Simulation summary

Compound & Space group & Method & Remark & ΔH_f [eV/atom] \\
\hline
LaRh2Cu4 & I4/mmm & MACE-MPA-0 (machine-learned potential) & - & -0.21 \\
tetragonal Pd2Ta & I4/mmm, No. 139 & PET-OMAD-S (machine-learned potential) & - & -0.48 \\
hexagonal Ir2Te & P63/mmc, No. 194 & r²SCAN+rVV10 & - & 0.34 \\
Hg4S3Se & Pmn21 & optB88-vdW & - & -0.45 \\
OsPdP & F-43m & r2SCAN & - & -0.23 \\
tetragonal AuBaGeIn2 & I4mm, No. 107 & SevenNet-0 (machine-learned potential) & - & -0.50 \\
BaAgSeF & P4/nmm & r2SCAN & - & -2.29 \\
trigonal Al2FeMo3 & P3m1, No. 156 & PBEsol & not the ground state & -0.08 \\